DFT results

crystal; space group; method; remark; energy difference ΔE with respect to the P-6m2 arrangement having 12% dissimilar-atom pairs [meV atom⁻¹]
CrMoP2; P-3m1, trigonal; rev-vdW-DF2; doubtful: it includes the strain energy of another functional's geometry; -1.960